B2GP-PLYP-D3(BJ)//ωB97X-D3(BJ) predicts that the Co⁺ + S + 2e⁻ channel of gas-phase CoS electron ionization (remark: not checked against measurements) has a thermochemical threshold energy at 0 K of 10.50 eV.